When ordered Sc0.5Ga0.25Al0.25N [Cm, no. 8] (-4.5% biaxial strain in (001), no Poisson relaxation) is calculated with PBE, the mean NN distance is 2.051 Å, the shortest bond length from N to its first coordination sphere is 1.996 Å and the first-shell N bond distance (max.) is 2.313 Å.

We ran revTPSS on W4Mo3N7 [P-6m2, no. 187] (P-6m2 ordered phase, 21% dissimilar pairs) and found that its density of states N(E) averaged over approximately E_F ± 0.4 eV is 0.550 states/eV per atom.

When GeBiInS4 [R3m, no. 160] is calculated with LDA (remark: doubtful: the gap is so narrow that the bands may be inverted), the average electron effective mass is 0.29 m₀.

We ran PBEsol on ordered Si0.5Ge0.5 [P21/m, no. 11] and found that its length of lattice vector a is 5.534 Å, its unit-cell parameter b is 3.923 Å, its cell parameter along the c axis is 7.848 Å, its ρ is 3.927 g/cm³, its mean NN distance is 2.374 Å and its lattice parameter β (conventional cell) is 90.04 degrees.

When GeZnO2 [P3m1, no. 156] is calculated with optB86b-vdW, the computed smallest valence-to-conduction band gap at the same k-point is 0.575 eV.

We ran AM05 on ordered Mg0.75Zn0.25O [Cmmm, no. 65] ((001) in-plane biaxial strain of -1.2%) and found that its strain energy per atom is 3.110 meV atom⁻¹ and its average in-plane stress (σ_xx + σ_yy)/2 (tensile > 0) is -4.401 GPa.

We ran HSE06@PBE on Al6P5As [P3m1] and found that its computed smallest valence-to-conduction band gap at the same k-point is 3.015 eV.

We ran PBEsol on BaSrTiPbO6 [F-43m, no. 216] and found that its E_form is -2.48 eV per atom.

When Sn7C [P-43m, no. 215] ((001) in-plane biaxial strain of -4.5%) is calculated with PBEsol, the V/N is 28.6 Å3/atom.

When ZrWO5 [I4mm] (at 5 GPa) is calculated with PBEsol, the length of lattice vector a is 5.278 Å, the cell parameter along the c axis is 9.422 Å, the ρ is 4.492 g/cm³, the mean NN distance is 1.852 Å, the shortest bond length from O to its first coordination sphere is 1.795 Å and the first-shell O bond distance (max.) is 1.999 Å.

We ran MACE-MPA-0 (machine-learned potential) on double perovskite Sr2ZnTeO6 [I4/m, no. 87] and found that its lowest Γ-point phonon frequency excluding acoustic modes (imaginary reported as negative) is -50.26 cm-1.

When SnSi6C3 [Cm] (at 9 GPa) is calculated with PBE, the density of states N(E) averaged over approximately E_F ± 0.2 eV is 0.202 states/eV per atom.